DFT results

Formula & Space group & expt. & Functional & Energy of formation [eV/atom] \\
\hline
Al3AsGaP3 & Amm2 & - & r2SCAN+SOC & -0.7 \\
B2Ta & R-3m & B2Ta (hexagonal, P6/mmm): formation enthalpy = -209.2 kJ/mol (298 K) & r2SCAN+rVV10 & -0.4 \\
CuLaNi4 & F-43m & CuLaNi4 (P6/mmm): formation enthalpy = -34.2 kcal/mol (298 K, aluminum solution calorimetry) & LDA & -0.2 \\
InLa6Sn3 & Pmm2 & - & PET-MAD-S 1.6 (machine-learned potential) & -0.7 \\